Calculated properties

crystal & symmetry & method & remark & net magnetic moment μ [μ_B/atom] \\
\hline
Hf₈Zr₁₃Nb₆N₂₇ (hafnium zirconium niobium nitride) & Fm-3m & r²SCAN & - & 0.00 \\
PtHf₃Ti₁₂O₃₂ (platinum hafnium titanium oxide) & C2 & HSE & - & 0.00 \\
Na-Ca-Mg-Pd compound Na₄CaMgPd₄ & Cmmm & r²SCAN & - & 0.00 \\
Zr-Au-Al compound ZrAu₄Al₂ & I4/mmm & r²SCAN & the magnetic order is undecided & 0.05 \\
Hf₇MgO₆N₆ & Pa-3 & r²SCAN & - & 0.00 \\
Cd₂₆RbS₂₆F & Fm-3m & r2SCANh & - & 0.00 \\
IrSb₂ (iridium antimonide) & Pa-3 & r2SCAN+rVV10 & - & 0.00 \\
carbonyl sulfide & R3m & r2SCAN+rVV10 & - & 0.00 \\